Calculated properties

| Formula | Method | Remark | ZPE change on adsorption [eV] | Adsorbate net charge from Bader charge analysis [e] | ΔΦ (after minus before adsorption) at one adsorbate per 1.12 nm² [eV] | ω$_{max}$ of the adsorbate (harmonic) [cm⁻¹] |
|---|---|---|---|---|---|---|
| SiH$_{3}$OH/Mo(110) | rev-vdW-DF2 | some starts fell apart, so it may be short-lived | -0.05 | -0.66 | -0.17 | 3723 |